Calculated properties

Compound & Symmetry & Functional & Remark & Volume [Å³/atom] \\
\hline
Fe2CoNi & P4/mmm & EAM (force field) & doubtful: it relaxed to a cell whose proportions differ from the given one's by over 8% & 11.5 \\